Compound, Space group, Case, Functional, Remark, Result
Rh(acac)2 adsorbed on Rh(111) precovered with 15.9 Si per nm², -, "1.57 nm² cell, acac: acetylacetonate", r²SCAN+rVV10//rev-vdW-DF2, the same calculation in rev-vdW-DF2 missed its lab check on clean surfaces; the slab's lower magnetic state isn't used; it binds differently on the clean surface, weakening of adsorption relative to the clean surface (positive if weaker) -0.98 eV
bare TiSi2 (001) substrate (C54 phase), -, "C atom (in C3H9Si; bonded to 3 H and Si, and to Ti of the surface) of reacted SiMe3Cl (split into C3H9Si (on Si and Ti) and Cl (on Ti)), coverage 0.64 per nm²", PBEsol ΔSCF on r²SCAN+rVV10 geometries, "not checked against measurements; the thin slab distorts; the surface is metastable, as it has a lower form; other products may be lower", "C 1s core-level shift (CLS) referenced to C with 3 H and one Si as neighbors in the free chlorotrimethylsilane molecule, with the adsorbate-free substrate's work function added -1.80 eV"
Si at the Σ5 (310)[001] symmetric tilt grain boundary of Al (fcc), -, "substituting for Al, 3.96 solute atoms per nm²", r²SCAN, -, minimum Si–Al separation 2.50 Å; change in grain boundary normal expansion with respect to the clean boundary -0.13 Å
the aqueous cleavage of the Si-Ge bond of Si(OH)3-GeH3 (a cluster model of SiGe) by HF, -, "3 further explicit waters, etchant at 1 mol/L, associative path", ωB97M-V/C-PCM//B3LYP-D4, this method missed its lab check; ωB97M-V's barriers for Ge and SiGe are far above those from measured etch rates, activation free energy at 25 °C (largest rise from the reactants or any earlier minimum) 63.1 kJ/mol; log10(k_Eyring/s⁻¹) per bond at 25 °C with 1 mol/L etchant 1.7
gas-phase reaction Rh(acac)(chd) → Rh(chd) + acac, -, "acac: acetylacetonato, chd: 1,3-cyclohexadiene", a collision-limit estimate on CCSD(T)//PBE0-D3(BJ), not checked against measurements; a structure keeps a stray imaginary mode, log10 of the upper limit to the high-pressure-limit rate constant (s⁻¹) at 200 °C -29.1; log10 of the upper limit to the high-pressure-limit rate constant (s⁻¹) at 300 °C -20.2; log10 of the upper limit to the high-pressure-limit rate constant (s⁻¹) at 400 °C -14.0
"bare, unpassivated (10-10) AlN", -, "C atom (in C2H3O2; bonded to 3 H and C) of reacted acetic acid (split into C2H3O2 (on Al) and H (on N)), coverage 1.08 per nm²", r²SCAN ΔSCF on r²SCAN+rVV10 geometries, not checked against measurements; other products may be lower, "C 1s binding energy minus that of C bonded to 3 H and C in gaseous AcOH -0.69 eV; initial-state C 1s CLS vs. C with 3 H and one C as nearest neighbors in AcOH vapor 0.48 eV; relaxation contribution to the C 1s chemical shift, referenced to carbon bonded to 3 H and one C in the free AcOH molecule -1.17 eV"
process CHFBr(g) + e⁻ → CFBr(g) + H⁺(g) + 2e⁻, -, -, CCSD(T)//ωB97X-D3(BJ), not checked against measurements, minimum energy thermochemically required for the reaction at 0 K 16.80 eV
a-In-Zn-O (cation ratio In:Zn = 1:5), -, "In atom (neighbours O at 2.12, 2.16, 2.19 and 2.32 Å; H at 1.82 Å; nearest metal Zn at 3.06 Å; 1.82 Å from the defect) at an O vacancy holding one H (charge +1; as H on metal; the missing O was bonded to 3 In; nearest metals In at 2.1 Å, In at 2.2 Å, In at 2.9 Å, In at 3.5 Å and Zn at 3.6 Å)", r²SCAN, "not checked against measurements; a learned potential made the glass; without the cell's charged background, about 0.2 eV higher per unit of positive charge; with the core hole its sign may differ", "initial-state In 1s core-level binding energy shift relative to the In average in the defect-free film 0.46 eV; In 1s BE shift (initial state only, same atom, defective minus pristine) 0.12 eV"
diamond cubic Si, Fd-3m, "Mn on Si's site, net spin 2 μB at charge +1 and 3 μB at charge 0", HSE, may be a broken-symmetry spin state; such values missed their lab check, emission bandwidth at 0 K for electron capture by a center of charge +1 0.10 eV; emission linewidth at 0 K for hole capture by the 0 charge state 0.11 eV
unsupported (010) thin film of β-phase (C2/m) Ga2O3 with a thickness of 10 cation layers, -, "indexed on a 12.2 × 3.0 × 5.8 Å cell, with 3 HCl taken up on each face per 69 Å² cell", r²SCAN+rVV10, not checked against measurements; sensitive to the arrangement of H, average cation Bader charge in cation layer 7 (counted from the surface with the higher vacuum level) 1.96 e; average cation Bader charge in cation layer 8 (counted from the surface with the higher vacuum level) 1.96 e; average cation Bader charge in cation layer 9 (counted from the surface with the higher vacuum level) 1.96 e; average cation Bader charge in cation layer 10 (counted from the surface with the higher vacuum level) 1.87 e
CNH adsorbate on a Mo/Si-terminated (110) slab of tetragonal MoSi2, -, -, RPBE//rev-vdW-DF2, the same calculation in rev-vdW-DF2 missed its lab check, E_f [CH4(g)/NH3(g)/H2(g) reference] 2.27 eV
Cl⁻ production by DEA to gas-phase HfCl4(NH3) with HfCl3(NH3) as the neutral fragment, -, -, r²SCAN-D4//ωB97X-D3(BJ), not checked against measurements, minimum energy thermochemically required for the reaction at 0 K 1.61 eV